Simulation summary

Calculations on an In atom (neighbours O at 2.05, 2.08, 2.13, 2.20 and 2.26 Å; nearest metal Zn at 3.10 Å; 2.15 Å from the defect) at an O vacancy (charge +2; the missing O was bonded to 2 In, 1 Ga and 1 Zn; nearest metals Ga at 2.0 Å, Zn at 2.0 Å, In at 2.2 Å, In at 2.7 Å and In at 2.8 Å) in reduced-density amorphous InGaZnO₄ (ρ = 5.53 g cm⁻³) with HSE06 on r2SCAN geometries (remark: such values missed their lab check, which had only other elements; a learned potential made the glass) yield an indium-115 quadrupolar coupling C_Q of 290 MHz and an asymmetry ηQ of the quadrupole coupling tensor of 0.78.